Computed values

RPBE//rev-vdW-DF2 gives C$_2$H$_4$* on Mo(321) (remark: the same calculation in rev-vdW-DF2 missed its lab check on binding energies) a harmonic free energy of adsorption at 10 Pa (200 °C) of 0.41 eV, a harmonic free energy of adsorption at 10 Pa (300 °C) of 0.67 eV and a harmonic free energy of adsorption at 10 Pa (400 °C) of 0.93 eV.